Calculated properties

Q: What does r²SCAN give for the metal with the most spin at an O vacancy (charge +1) in amorphous oxide with a metal composition of In:Ga:Zn = 1:3:2 (remark: not checked against measurements; a learned potential made the glass; this method's Ga and In couplings were 30 to 70% too small in two measured radicals; the isotropic part lacks core polarization; such forms are almost never the stable ones; some sites may ionize in a larger cell)?
A: The isotropic ¹¹⁵In hyperfine coupling (mean over 10 sites where that is In) is 3365 MHz, the isotropic ¹¹⁵In hyperfine coupling (lowest of 10 sites where that is In) is 2252 MHz, the isotropic ¹¹⁵In hyperfine coupling (highest of 10 sites where that is In) is 4822 MHz, the scatter (1σ) of the isotropic ¹¹⁵In hyperfine coupling (over 10 sites where that is In) is 856 MHz, the isotropic ¹¹⁵In hyperfine coupling (mean over the 5 sites where it's bonded to 4 O) is 3830 MHz and the isotropic ¹¹⁵In hyperfine coupling (mean over the 4 sites where it's bonded to 5 O) is 2882 MHz.

Task: estimate the RPBE//rev-vdW-DF2 result for ring-C6 adsorbed on Co/Si-terminated CoSi(100) (ring-C6: a ring of bare carbon atoms) (remark: the same calculation in rev-vdW-DF2 missed its lab check; the surface itself rearranges).
Answer: formation energy (against CH4(g) and H2(g)) 14.41 eV

Task: estimate the HSE06 on r²SCAN geometries result for a Ga atom (bonded to 5 O at 1.90 to 1.98 Å) in amorphous Ga2O3 (defect-free, quenched sample 4) (remark: such values missed their lab check; a learned potential made the glass).
Answer: quadrupole coupling C_Q of ⁷¹Ga 31.8 MHz

Q: What does r²SCAN+rVV10 give for a gain peak (mostly the N-H stretch of weakly hydrogen-bonded NH2 bonded to Hf and Si; the higher in wavenumber of 2 such) in the infrared difference spectrum (after less before, reacting groups only, field normal to the surface, 20 cm-1 line width) of the step N-HfCl3* + NH3 → N-HfCl2(NH2)* + HCl (earlier: HfCl4 binds at N-H and loses Cl as HCl) on β-Si3N4(0001) with 6.0 NH2 and 6.0 NH per nm² (1.5 nm² cell) (remark: not checked against measurements; the product may have lower forms)?
A: The infrared intensity gained (per cell, as that of one line of the same height) is 10 km/mol.

Q: What does scalar-relativistic PBE0 give for an isolated pair of neutral Se and Pb atoms (lowest electronic state found, relative to the separate atoms) (remark: not checked against measurements; lacks spin-orbit coupling, which matters here)?
A: The interaction energy (1.1 Å apart) is 151.7 eV, the interaction energy (1.2 Å apart) is 97.29 eV, the interaction energy (1.3 Å apart) is 62.78 eV, the interaction energy (1.4 Å apart) is 40.26 eV, the interaction energy (1.5 Å apart) is 25.22 eV and the interaction energy (1.6 Å apart) is 15.04 eV.

Q: What does ωB97M-V/SMD//B3LYP-D4 give for the second transition state in the aqueous cleavage of the Si-O bond of Si(OH)3-OSn(OH)3 (a cluster model of a silicate of Sn) by OH⁻ (3 further explicit waters, etchant at 1 mol/L, associative path; at this point: Si-O breaks)?
A: The Si-O Wiberg bond order (bond to the leaving group) is 0.25, the intrinsic atomic orbital charge on the central Si is 1.88 e and the intrinsic atomic orbital charge on the leaving O is -0.89 e.

Q: What does LAK on r²SCAN geometries give for the F-43m InAs host with germanium incorporated at 3.12% of the indium lattice positions (5.6×10²⁰ cm⁻³) (periodic array of neutral dopants, at the undoped r2SCAN+rVV10 lattice, no spin-orbit coupling) (remark: not checked against measurements)?
A: The shift of the valence band edge on doping (aligned at the host's cores) is -0.034 eV, the spectral weight kept by the valence band edge is 99 %, the share of the valence band edge on Ge is 0.3 %, the shift of the conduction band edge on doping (aligned at the host's cores) is -0.191 eV, the spectral weight kept by the conduction band edge is 87 % and the share of the conduction band edge on Ge is 5.0 %.

Task: estimate the r²SCAN+rVV10//rev-vdW-DF2 result for the reaction SiH2N(C(CH3)(NCH3))(CH3)* → Me-amd* + SiH2* on Si-terminated IrSi(011) (axes b < a < c) (Me-amd: N,N'-dimethylacetamidinate) (remark: the same calculation in rev-vdW-DF2 missed its lab check).
Answer: activation barrier from the adsorbed reactant 0.50 eV

Task: estimate the optB88-vdW//rev-vdW-DF2 result for the formation of Hacac* and Ru(acac)* from Ru(acac)2* and H* on Ru(101̄1) (Hacac: acetylacetone (enol), acac: acetylacetonate) (remark: the same calculation in rev-vdW-DF2 missed its lab check; only an estimate, as no saddle converged).
Answer: activation barrier from the separately adsorbed reactants 1.88 eV

Q: What does rev-vdW-DF2 give for HBr adsorbate on the clean (110) surface of tantalum (coverage 0.81 per nm², intact) (remark: at best metastable, as a reacted form is lower in r2SCAN+rVV10)?
A: The shortest bond from adsorbate Br to surface Ta is 2.82 Å.

Q: What does r²SCAN+rVV10 give for the reaction MoO2Cl* → MoO2* + Cl* (further dissociation; following MoO2Cl2 → MoO2Cl* + Cl*; the grafted Mo is bonded to two O of the surface) on clean wurtzite ZnO(101̄0) surface (1.34 nm² cell)?
A: The Cl-Zn distance at the transition state (a bond that the reaction forms) is 3.19 Å, the Mo-Cl distance at the transition state (a bond that the reaction breaks) is 3.44 Å and the lower bound on the transition state's imaginary frequency is 74 cm-1.

Task: estimate the HSE06 on r²SCAN+rVV10 geometries result for Mg-doped wurtzite ZnO with Mg on 33.3% of cation sites ((0001) film at +3% biaxial strain, one quasi-random Zn32Mg16O48 cell, uniform polarization reversal through the layered hexagonal structure).
Answer: calculated band gap (at the transition state) 3.50 eV